DFT results

BaPdAl (P4/nmm), (001) surface / RPBE (remark: on (001), nearest to Pd) / energy of H2's fragments side by side in RPBE -0.93 eV
(111)-oriented cubic Cu$_{6}$GaAl surface (Fm$\bar{3}$m) / RPBE (remark: on the Cu3Al side of (111), nearest to Al and Cu) / energy of H2's fragments side by side in RPBE 0.31 eV
(101)-oriented tetragonal LaRuCuSn$_{2}$ surface (P4/nmm) / RPBE (remark: on (101), nearest to Cu and Ru) / energy of H2's fragments side by side in RPBE -0.92 eV